| Formula | Space group | Functional | Result |
|---|---|---|---|
| Ag<sub>4</sub>Si<sub>2</sub>Y | Cmmm, no. 65 | r²SCAN | plasma frequency 4.99 eV; RMS Fermi velocity 7.63 ×10⁵ m/s; resistivity–mean free path product (ρλ) 15.9 ×10⁻¹⁶ Ω m²; smallest intraband plasma frequency 4.50 eV; maximum plasma frequency 5.39 eV; resistivity × MFP along the best axis 14.1 ×10⁻¹⁶ Ω m² |
| Cr<sub>2</sub>O<sub>8</sub>ScTl | P-3m1, no. 164 | r²SCAN | V<sub>zz</sub> at the Cr nucleus -0.44 ×10²¹ V/m²; Cr quadrupolar asymmetry parameter η<sub>Q</sub> 0.00; Cr NQCC (absolute value) 1.59 MHz; frequency of the uppermost Cr NQR line 0.793 MHz |